Simulation summary

the surface reaction BH3_ads → BH2_ads + H_ads on Rh(111) with 4.0 × 10¹⁴ cm⁻² of preadsorbed Cl (surface cell area 1.01 nm²) was studied in r²SCAN+rVV10//rev-vdW-DF2 (remark: the same calculation in rev-vdW-DF2 missed its lab check on clean surfaces' barriers; any barrier to entering the layer is left out; the slab's lower magnetic state isn't used), where its energy of the transition state relative to the gas-phase reactant equals -2.54 eV.
Within rev-vdW-DF2, the reaction Ru(EtCp)(dmpd)* → Ru(EtCp)* + dmpd* on Ru(0001) (dmpd: 2,4-dimethylpentadienyl) (remark: this method missed its lab check; only an estimate, as no saddle converged) is found to have an energy of the transition state relative to the gas-phase reactant of -0.72 eV.